{"formula": "interstitial hydrogen near the interface between amorphous Al2O3 and the underlying amorphous SiO2", "case": "depth of 2.6 Å in amorphous Al2O3 from interface 1, 1 O neighbor(s) in charge state +1, 2 Al neighbor(s) in charge state -1", "xc": "DFT-HSE06", "remark": "one site in one model; a metastable level; includes a wider rearrangement of the stack; the H stays a proton, with its electrons on the stack's own atoms; this method missed its lab check", "transition level above valence band of amorphous Al2O3 (+1/0) [eV]": 4.85, "transition level below conduction band of amorphous Al2O3 (+1/0) [eV]": 0.58, "transition level above valence band of amorphous SiO2 (+1/0) [eV]": 5.37, "transition level below conduction band of amorphous SiO2 (+1/0) [eV]": 2.10}